Computed values

According to DFT-r2SCAN, Al1 Pd1 Tm1 (#62) has a ⟨V$_{Bader}$⟩(Tm) of 15.9 Å3, a ⟨V$_{Bader}$⟩(Pd) of 29.4 Å3 and a ⟨V$_{Bader}$⟩(Al) of 12.0 Å3.

At the DFT-r2SCAN level, Ga5 Hf1 Zn2 (#12) shows a ⟨V$_{Bader}$⟩(Hf) of 14.8 Å3, a ⟨V$_{Bader}$⟩(Zn) of 15.8 Å3 and a ⟨V$_{Bader}$⟩(Ga) of 17.5 Å3.